Calculated properties

Within LDA, orthorhombic Tl2FeFCl3 (Immm, No. 71) (remark: not the ground state) is found to have a net magnetic moment μ of 0.57 μB per atom.
Within PBEsol, trigonal In5GaAs6 (P3m1, No. 156) is found to have a volume of 27.3 Å3/atom.